monoclinic Mo2Si3C5 (space group Cm, no. 8), neutral H(i) center, 30-atom supercell, referenced to the pure elements by LDA (remark: doubtful: it includes the strain energy of another functional's geometry) → E_f 0.33 eV
Cr3Si-type Nb3Al, Pt(Al) center, 12.5% Pt doping by MS-B86bl → DOS within ~0.4 eV of EF 1.136 states/eV per atom
Fe4Al3Si (space group P4/mmm) by PBEsol → ΔEf -0.45 eV per atom
(001)-oriented monoclinic Fe2Ir5Ni2 surface (space group C2/m, no. 12), film 11.1 angstroms in thickness by PBEsol (remark: not the ground state) → workfunction 5.17 eV
Ca3Y3As2PS3 (space group Cm) by HSE06 → K0 67 GPa
(001)-oriented tetragonal Fe2Al surface (space group I41/amd, no. 141), film 16.7 angstroms in thickness by PBEsol+SOC → total magnetic moment per atom 1.37 Bohr magnetons per atom
monoclinic SnPb3GeSi (space group Cm, no. 8) by r2SCAN → DOS within ~0.4 eV of EF 0.168 states/eV per atom, enthalpy of mixing ΔH_mix from the Cm end members SnGe4Si and SnPb4Si 28.27 meV/atom
orthorhombic CaV2O5 (space group Pmmn, no. 59), In(V) center, substituted fraction x = 1/8 by r²SCAN+rVV10 (remark: not the ground state; doubtful: it includes the strain energy of another functional's geometry) → substitution energy 3.48 eV
Ni2Cu7 (space group P-31m), (10-10) surface, 15.0 Å film by PBEsol → E_surf 2.21 J/m^2
(010)-oriented orthorhombic IrSbS surface (space group Pca21, no. 29), film 12.0 angstroms in thickness by HSE06 → IP 5.19 eV
EuZnSbF, (100) film, thickness: approx. 8 Å by HSE06 → total magnetic moment per atom 1.75 Bohr magnetons per atom
(10-10)-oriented rhombohedral MgCu5 surface (space group R32, no. 155), film 3.9 angstroms in thickness by HSE06 → calculated E_gap 0.00 eV